DFT-HSE06 run on θ-aluminium oxide (space group C2/m), vacant Al site (Va_Al), charge -1, spin 1, on the Al site with 4 O at a mean 1.77 Å, about C2h symmetry, nucleus: Al with 4 O at 1.75 to 1.80 Å, 4.33 Å from the atom with the most spin, mean of 4 alike (remark: the isotropic part lacks core polarization) finished: a_iso(²⁷Al) = 0.32 MHz, ²⁷Al dipolar hyperfine coupling b (A∥ = a_iso + 2b) = 0.15 MHz